Simulation summary

Compound  System  Theory  net Bader charge of the adsorbate [e]  Vacuum level shift upon adsorption [eV]
PH₃ adsorbate on a substrate-free WSe₂ monolayer  undissociated, 0.66 molecules/nm²  r2SCAN+rVV10  0.00  -0.10